DFT results

[DFT-LDA] Fe3CoPtNi [P3m1]: magnetic moment = 1.51 μB/atom
[SevenNet-0 (machine-learned potential)] SnGe2SiO8 [Immm] (remark: without LO-TO splitting): highest zone-center phonon = 818 cm-1
[DFT (PBE)] NbSi2C3 [I-4m2] (remark: doubtful: it includes the strain energy of another functional's geometry): formation energy = 0.08 eV/atom
[DFT (PBE)] Ba2GeTe3 [P-3m1]: electron effective mass = 0.24 m_e
[DFT (PBE)] wurtzite BN, [0001] axis strained by +2%, remaining dimensions unchanged: mean electronic relative permittivity = 4.579 [experiment: unstrained BN (cubic): electronic permittivity = 4.5 (polycrystal, 298 K, hot-pressed compact of crystallites, infrared reflectivity oscillator analysis)]
[DFT (PBE)] GaAuSc [P6_3mc], +1.6% equibiaxial strain in (0001): strain normal to the (0001) plane = -2.009 %
[DFT (PBEsol)] Ni4N [P-43m], +2% biaxial strain in the (001) plane: density = 8.011 g/cm³, mean distance to the nearest neighbour = 1.734 Å, shortest distance from Ni to its first shell of neighbours = 1.734 Å, longest distance from Ni to its first shell of neighbours = 1.734 Å, strain normal to the (001) plane = -3.848 %
[WC] Pr2O3 [P-3m1], under uniaxial strain of -1% in the [0001] direction: density of states within about 0.2 eV of the Fermi level = 1.873 states/eV per atom, spin polarisation near the Fermi level = 100 %, largest spin moment on one atom = 1.907 μB
[DFT (PBE)] Y2Mg3Sb4 [P-43m]: computed band gap = 1.07 eV
[HSE06@PBE] Mo3WO12 [Pm], +1.5% equibiaxial strain in (001): computed smallest direct gap = 4.119 eV
[DFT-LDA] SnMg2SiN4 [I-4]: electron effective mass = 0.26 m_e
[DFT (PBE)] LiBaGaF6 [P-31c], +1% uniaxial strain along [0001], other dimensions held: mean distance to the nearest neighbour = 2.030 Å, shortest distance from Ga to its first shell of neighbours = 1.935 Å, longest distance from Ga to its first shell of neighbours = 1.935 Å